DFT results

When the reaction Ru(CH3)Cp(CO)2* + H* → RuCp(CO)2* + CH4* on Ru(0001) is calculated with harmonic transition-state theory on RPBE//rev-vdW-DF2 (remark: the path may rise further; only an estimate, as no saddle converged), the lg(kf/s⁻¹) at 200 °C, site-normalised, unit coverages is 1.8, the lg(kf/s⁻¹) at 300 °C, site-normalised, unit coverages is 3.9, the lg(kf/s⁻¹) at 400 °C, site-normalised, unit coverages is 5.3 and the log10 of the reverse rate coefficient in s⁻¹ per surface site at 300 °C, for unit coverages of the reacting species is -10.2.